## La₄Ge₂Bi (space group I4̄2d)
r2SCAN results
average spin moment per La atom including induced moments: 0.18 μ_B

## GdPaRu₂ (space group P4/mmm)
r2SCAN results
unscreened free-carrier plasma energy ħω_p: 4.19 eV
lowest unscreened intraband plasma energy over electric-field directions: 3.66 eV
lowest volume plasmon energy Ep: 12.92 eV
solar absorptance αs (opaque): 42 %
fraction of daylight transmitted by a 10-nm-thick film: 20 %
hyperbolic bandwidth: 0.00 eV

## K₄HBrCl₂ (space group P2/m)
r2SCAN+rVV10 results
electron m* (∥ b): 0.68 m_0
electron effective mass at 7° from the normal to the ab plane: 1.0 m_0
electron mass 7° off the a-axis: 1.6 m_0

## Fe₂Rh₆Ir (space group C2/m), Mössbauer hyperfine parameters of 193Ir
r2SCAN results
iridium isomer shift referenced to metallic iridium: 0.69 mm/s

## KPbP (space group P6₃mc)
r2SCAN+rVV10 results
electron DOS effective mass: 0.18 m_0
conduction-band effective DOS at 300 K: 2e+18 per cm³
E_CB2 − E_CB1: 0.41 eV
effective hole mass: 0.53 m_0
DOS effective mass m*_DOS (holes): 1.7 m_0
effective DOS Nv (T = 300 K): 5.3e+19 per cm³

## Y₄Co₃ (space group R3̄m)
r2SCAN results
nearest-neighbour Y–Co distance: 2.87 Å

## LaAmZr₂O₇ (space group Imma)
r2SCAN results
site-resolved magnetic moment (Am): 5.39 μ_B

## MnNi₂Pd₆ (space group C2/m)
r2SCAN results
B0: 167 GPa